First-principles data

## clean GaN(10-10), reaction NH3(g) → NH2* + H* (dissociative adsorption; NH2 goes to the In atom and H to the N atom) at two bonded surface atoms (bare In and bare N), 1.32 nm² cell
transition-state theory on rev-vdW-DF2//r²SCAN+rVV10 results
remark: r2SCAN+rVV10 missed its lab check on barriers
lg(k/s⁻¹), adsorbed state → TS, at 700 °C: 9.4
lg(k/s⁻¹), adsorbed state → TS, at 900 °C: 10.1
lg(k/s⁻¹), adsorbed state → TS, at 1100 °C: 10.6

## [Sn(H2PO4)2(OH)2(H2O)2] (solvent: water), octahedral, singlet, ligand bound by 2 phosphoryl O, protonated at phosphoryl O ×4; ligand, in any protonation state: phosphate
B3LYP-D4/C-PCM with no outer waters results
bond distance d(O–H) for the H with the most positive atomic charge: 0.975 Å
zero-point energy correction: 404.6 kJ mol⁻¹
coordination number of Sn: 6

## amorphous SiOₓ with x = 1.5 (modelled as Si44O66), reaction Si-Si + H2 → Si-H + H-Si of one molecule with one Si-Si bond, at one 2.36 Å bond picked for a low transition state and for a low product, with the attacked Si bonded to 2 O and 2 Si, and the leaving Si to 2 O and 2 Si at angles of 100°, 101° and 108° to the bond
transition-state theory on r²SCAN+rVV10 results
remark: not checked against measurements; the glass is a bond-switching model; other bonds change too; the highest of 2 saddles; no tunnelling or back reaction
log₁₀(k_0/s⁻¹) at 900 °C, with the zero-point term absorbed into the prefactor k_0: 12.5

## Zn-for-Co substitution at the coincidence-site-lattice interface of CoSi2(111) (Si-terminated) and β-Si3N4(0001), most open Co site, solute density 1/0.49 nm⁻², coincidence cell 4:1, twist 0°, ε(Si3N4) = -1.2%, -1.2%
r2SCAN results
remark: not checked against measurements; an idealized interface, with no sites tried inside the Si3N4; depends on the coverage, as the cell is narrow
E_seg vs. substitutional solute in bulk CoSi2 (E_seg < 0: segregation favored): -0.87 eV

## 3R-MoS2 (R3m), silver dopant on a molybdenum site, growth conditions chosen to minimise the dopant's formation energy, chemical potentials of -0.12 eV (Ag) and -2.82 eV (Mo) referenced to the elements
r²SCAN+rVV10 with HSE06 band edges results
remark: the defect may not keep this charge in a larger cell; not checked against measurements
formation energy in the +2 charge state with the Fermi level at the valence band maximum: 4.66 eV

## gas-phase ion-pair formation e⁻ + AlCl2(iPr-amd) → AlCl2⁻ + iPr-amd⁺ (rearranged) + e⁻, iPr-amd: N,N'-diisopropylacetamidinato
r²SCAN-D4//ωB97X-D3(BJ) results
remark: not checked against measurements
thermochemical threshold at 0 K: 8.79 eV

## a-In–Ga–Zn–O with cation ratio In:Ga:Zn = 4:1:1, In atom (bonded to 5 O; to 6 O without the defect; 2.64 Å from the defect) at interstitial H (charge -1; as H on metal; nearest metals In at 1.8 Å, Zn at 2.0 Å, In at 2.6 Å, Ga at 3.0 Å and Ga at 3.2 Å)
HSE06 on r²SCAN geometries results
remark: such values missed their lab check, which had only other elements; a learned potential made the glass; usually not the lowest form at this charge
nuclear quadrupole interaction constant C_Q(¹¹⁵In): 349 MHz

## reaction Al(iPr-amd)Cl* → Al(iPr-amd)* + Cl* on Al/Cu-terminated θ-CuAl2(101), iPr-amd: N,N'-diisopropylacetamidinate
harmonic transition-state theory on rev-vdW-DF2 results
remark: this method missed its lab check on barriers
lg(k_fwd/s⁻¹) at 200 °C: 10.6
lg(k_fwd/s⁻¹) at 300 °C: 11.2
lg(k_fwd/s⁻¹) at 400 °C: 11.6
log10 of the reverse rate coefficient in s⁻¹ per surface site at 300 °C, for unit coverages of the reacting species: 12.6

## amorphous oxide of Ga and Zn in the atomic ratio 1:1, O atom (bonded to 2 Ga and 2 Zn; 3.09 Å from the defect) at an O vacancy (charge +2; the missing O was bonded to 2 Ga and 1 Zn; nearest metals Ga at 1.9 Å, Zn at 2.0 Å, Ga at 2.7 Å, Ga at 3.3 Å and Zn at 3.4 Å)
r2SCAN results
remark: not checked against measurements; a learned potential made the glass; without the cell's charged background, about 0.2 eV higher per unit of positive charge; with the core hole its sign may differ
O 1s XPS binding energy shift (initial-state approximation) referenced to the mean of all O sites in the defect-free film: 0.12 eV
defect-induced initial-state shift in the O 1s binding energy of the same atom: 0.13 eV

## hydroxylated monoclinic ZrO2(001), with 7.5 bridging OH per nm², Hf atom (in C4H13HfN2O; bonded to 2 N and O, and to 3 O of the surface) of the adsorbed product of the step O-Hf(NMe2)3* + H2O → O-Hf(NMe2)2(OH)* + HNMe2 (earlier: Hf(NMe2)4 binds at O-H and loses NMe2 as HNMe2), coverage 0.93 per nm²
HSE06 ΔSCF on r²SCAN+rVV10 geometries results
remark: not checked against measurements; the product may have lower forms; less sure for a transition metal in a compound
Hf 4f7/2 binding energy shift relative to Hf bonded to 4 N in gas-phase Hf(NMe2)4: 0.48 eV

## GeO2 on Ge(001), O atom (bonded to 1 H at 0.98 Å and 2 Ge at 1.89 to 2.04 Å; bonded to the added H; 0.5 Å into the amorphous GeO2 from the interface) at interstitial H (charge +1; 0.1 Å into the amorphous GeO2 from the interface) in a stack
PBEsol ΔSCF on HSE06 geometries results
remark: atoms' shifts narrowly missed their lab check; one small model of the interface
O 1s CLS vs. mean BE inside defect-free a-GeO2: 1.43 eV
initial-state contribution to the O 1s core-level shift relative to the mean line position inside defect-free amorphous GeO2: 1.82 eV
O 1s binding energy shift arising from final-state effects, relative to the average line inside the amorphous GeO2 in the absence of the defect: -0.39 eV

## wurtzite AlN (P63mc), molybdenum dopant on an aluminum site, charge q = +1, electron spin 1, symmetry ≈ C_3v
PBEsol on HSE06 geometries results
net spin magnetization summed over all Al sites: 0.16 electrons
net spin magnetization summed over all Mo sites: 1.44 electrons
net spin magnetization summed over all N sites: 0.40 electrons

## o-HfO2 (Pca21), hydrogen-titanium pair (H_i–Ti_Hf), charge -2, C1 symmetry, local vibrational mode: the 2nd highest of 3
r2SCAN results
harmonic vibrational frequency: 1401 1/cm
ω_harm (defect H → D): 1006 1/cm

## interstitial Ga atom in amorphous hydrogenated silicon carbonitride, a-SiCN:H, containing 21 at.% H, q = +1, E_F = E_g/2 above the VBM, average of the lowest-energy sites of all cells
r2SCAN results
remark: not checked against measurements; the glass is a bond-switching model; the guest binds to a flaw of the glass in some cells; the glass settled further in some cells
dissolution energy relative to bulk Ga: 0.10 eV

## amorphous oxide of Ga and Zn in the atomic ratio 5:1, Ga atom (bonded to 4 O; 3.70 Å from the defect) at two interstitial H from a split H2 (charge 0; as one H on metal and a hydroxyl; the metals nearest to either H are Ga at 1.6 Å, Ga at 2.4 Å, Ga at 2.5 Å, Zn at 2.8 Å and Ga at 3.0 Å)
r2SCAN results
remark: not checked against measurements; a learned potential made the glass; with the core hole its sign may differ
Ga 1s XPS binding energy shift (initial-state approximation) referenced to the mean of all Ga sites in the defect-free film: 0.24 eV
defect-induced initial-state shift in the Ga 1s binding energy of the same atom: 0.06 eV

## gas-phase reaction Sc(Me-amd)3 → Sc(Me-amd)2(CH3) + CH3NCNCH3, Me-amd: N,N'-dimethylacetamidinate
transition-state theory on PBE0-D3(BJ) with Lindemann falloff results
remark: the same calculation in ωB97M-V missed its lab check on main-group rates; the saddle lies below the separated products; a bond opens before this saddle, over an unknown barrier
lg(k_upper / s⁻¹) at 300 °C, 100 Pa of N2: -8.4

## C-substituted InAlP2 (P-4m2, 3.12% of In atoms replaced, dopant density 3.4×10²⁰ cm⁻³), ordered alloy, charge-neutral dopants repeated periodically, cell at the pristine-host r2SCAN lattice, dopant site symmetry m (Cs), spin-orbit omitted
LAK on r²SCAN geometries results
remark: not checked against measurements; another form is close in energy, and other methods may prefer it
shift of the lowest minority-spin VBM-derived level upon doping: -0.102 eV
minority-spin spectral weight carried by the lowest level arising from the splitting of the valence band maximum (VBM): 21 %
dopant-induced shift ΔE of the second-lowest sublevel of the minority-spin valence-band edge: 0.003 eV
minority-spin spectral weight of the second-lowest level of the split valence band edge: 47 %
doping-induced energy shift of the third-lowest VBM-derived level, minority spin: 0.145 eV
spectral weight of the 3rd-lowest sublevel of the split valence band maximum, minority-spin channel: 24 %

## adatom-bearing Ni(111), reaction Ni(HCOO)* + HCOOH(g) → Ni(HCOO)2* + 0.5 H2(g) at the added Ni atom (originally bonded to 3 Ni), 1.30 nm² surface cell
rev-vdW-DF2//r²SCAN+rVV10 results
remark: not checked against measurements; a state may be metastable
ligand-uptake reaction energy: -0.73 eV

## amorphous In-Ga-Zn oxide (In:Ga:Zn = 2:3:1), O atom (bonded to 1 In and 2 Ga; to 2 In and 1 Ga without the defect; 2.82 Å from the defect) at interstitial H (charge -1; as a hydroxyl; nearest metals Ga at 2.3 Å, Ga at 2.4 Å, In at 2.7 Å, In at 2.8 Å and In at 3.0 Å)
LAK on r²SCAN geometries results
remark: such values missed their lab check; a learned potential made the glass; metals trap two of the electrons, and in HSE06 such forms are almost never as stable as charge +1; includes a lasting rearrangement of the glass
C_Q(¹⁷O): 4.76 MHz

## SiH2Cl2 adsorbed on Co/Si-terminated CoSi(100) precovered with 3.4 CO per nm², 1.17 nm² cell
rev-vdW-DF2 results
remark: this method missed its lab check on clean surfaces
adsorption energy (negative values indicate binding): -1.76 eV

## chd adsorbed on Ru(0001) precovered with 4.9 C2H5 per nm², 1.02 nm² cell, chd: 1,3-cyclohexadiene
RPBE//rev-vdW-DF2 results
remark: the same calculation in rev-vdW-DF2 missed its lab check on clean surfaces; the layer has a lower arrangement that the search missed; the search may have missed a lower arrangement of the layer
adsorption energy (negative values indicate binding): 1.67 eV
ΔE_ads relative to the clean surface (positive = weaker adsorption): 2.39 eV

## bare WC(0001), ending in W, ordered monolayer of the amine C10H6F17N (R-NH2 → RNH2*, R = 1H,1H,2H,2H-perfluorodecyl)
BEEF-vdW on rev-vdW-DF2 geometries results
remark: not checked against measurements; a small difference, which magnifies errors
grafting energy per additional molecule between grafting densities of 2.28 and 2.73 nm⁻² (negative = favourable): -1.4 eV
grafting energy per additional molecule between grafting densities of 2.73 and 3.42 nm⁻² (negative = favourable): -2.7 eV

## a Ga vacancy near the interface of Al2O3 on As-terminated In0.5Ga0.5As(001), 2.4 Å into the In0.5Ga0.5As from interface 1, the upper As-terminated (001) face of In0.5Ga0.5As against Al2O3, at a site bonded to 4 As
r2SCAN results
remark: one site in one model; one charge is only metastable; the defect moves or rebonds away from this site; includes a wider rearrangement of the stack; not converged with the cell's size; the same calculation in HSE06 missed its lab check
E_t − E_v (+1/-1), In0.5Ga0.5As: -0.14 eV

## the reactant complex of the gas-phase protolysis W(CH3O)Br4 + CH3OH → W(CH3O)2Br3 + HBr, doublet
r²SCAN-D4//ωB97X-D3(BJ) results
remark: not checked against measurements; strong spin-orbit coupling is left out
enthalpy at 298 K with respect to the infinitely separated reactants: -86.5 kJ mol⁻¹

## Nb4/Ta(110), most favorable stacked or standing-up configuration
r²SCAN+rVV10 results
shortest Nb-Nb bond length in the cluster: 2.40 Å
shortest distance to a surface Ta atom: 2.65 Å
net Bader charge of the cluster: 0.09 e
Σm_Hirshfeld over the cluster atoms (spin only): 0.0 μB
adhesion energy of the cluster to the support, without cluster relaxation energy (positive = attractive): 12.95 eV

## rutile TiO2 with 2 Ti replaced by Y and 1 oxygen vacancy in a supercell of 8 formula units, most stable candidate in the search, (110) layer of P1 symmetry locked in plane to the IrO2 lattice
LDA results
remark: not checked against measurements; the rutile cell may be better seen as another phase, as it has trigonal-prismatic sites; the rutile cell is partly reconstructed; for one orientation of the dopants
E(strained) − E(stress-free): 44.2 meV per formula unit
average in-plane stress (tensile positive): -1.1 GPa

## HfSiO4 (I41/amd), vacancy of Hf next to a vacancy of O, charge 0
r2SCAN results
remark: such values missed their lab check
initial-state shift in O 1s core-electron binding energy (ΔCEBE) from its perfect-crystal value, for a single atom 3.0 Å from the defect center: 2.45 eV
O 1s binding energy shift from the defect-free crystal in the initial-state approximation, for one atom 3.2 Å from the defect centre (lower value of 2 site types at this distance): -1.36 eV
initial-state chemical shift of the oxygen 1s binding energy, referenced to the perfect lattice, for the atom with the higher value of 2 distinct kinds lying 3.2 Å from the centre of the defect: 0.06 eV
initial-state shift in O 1s core-electron binding energy (ΔCEBE) from its perfect-crystal value, for a single atom 3.3 Å from the defect center: 0.06 eV
initial-state shift in Si 2p core-electron binding energy (ΔCEBE) from its perfect-crystal value, for a single atom 3.3 Å from the defect center: 0.24 eV
initial-state O 1s core-level binding-energy shift relative to the perfect crystal, averaged over 2 atoms 3.4 Å from the defect center: -0.05 eV

## GeSe2 glass, one Kr atom
transition-state theory on rev-vdW-DF2 on r²SCAN+rVV10 geometries results
remark: not checked against measurements; a learned potential made the glass; uncertain by an order of magnitude or more; a real film may be far more permeable; in some cells one of the path's saddles is unconfirmed, so the barrier may be too low
median log10 gas permeability over 5 cells (mol·m⁻¹·s⁻¹·Pa⁻¹, dilute limit, 25 °C): -29.8
median log10 gas permeability over 5 cells (mol·m⁻¹·s⁻¹·Pa⁻¹, dilute limit, 200 °C): -24.0
median log10 gas permeability over 5 cells (mol·m⁻¹·s⁻¹·Pa⁻¹, dilute limit, 400 °C): -21.0

## alpha-Al2O3 (R-3c), Si on Al's site next to Si on Al's site, in its lowest form at each charge
DD-r²SCAN results
remark: not checked against measurements
minimum eigenvalue of the elastic dipole tensor P(q = -2), electron chemical potential at the VBM (positive for a defect that expands the host): 20.9 eV
middle eigenvalue of the elastic dipole tensor, charge state -2, E_F at the valence band maximum (positive for lattice expansion): 44.4 eV
maximum principal elastic dipole, charge -2, E_F − E_VBM = 0 (positive for expansion): 44.4 eV

## Cu3Sn (Pmmn), D0a structure, axes b < c < a, in shear on (010) along [100], other stresses relaxed
r2SCAN results
strain energy at 19.2% shear strain: 68.8 meV/atom
strain energy at 21% shear strain: 77.2 meV/atom

## the reaction CH3CH2OH* → CH2CH2OH* + H* on Ir(111) precovered with 2.9 PF3 per nm², 1.03 nm² cell
rev-vdW-DF2 results
remark: not checked against measurements
reaction energy with each species adsorbed separately: -0.15 eV

## a-In–Ga–Zn–O with cation ratio In:Ga:Zn = 1:1:4, O atom (of those within 4 Å) whose 1s level changes most at an O vacancy (charge 0)
LAK on r²SCAN geometries results
remark: such values missed their lab check; a learned potential made the glass; some sites may ionize in a larger cell; some sites include a lasting rearrangement of the glass
unsigned ¹⁷O QCC (C_Q), avg. of 25 sites: 2.73 MHz
min abs(C_Q) of ¹⁷O over 25 sites: 0.96 MHz
largest absolute ¹⁷O quadrupole coupling constant C_Q among 25 sites: 5.11 MHz
1σ spread in the magnitude of C_Q(¹⁷O) across 25 sites: 1.12 MHz
¹⁷O NMR quadrupolar coupling magnitude abs(C_Q), averaged over the 5 sites with 1 O–Ga and 3 O–Zn bonds each: 2.20 MHz
¹⁷O NMR quadrupolar coupling magnitude abs(C_Q), averaged over the 3 sites with 2 O–In and 2 O–Zn bonds each: 2.39 MHz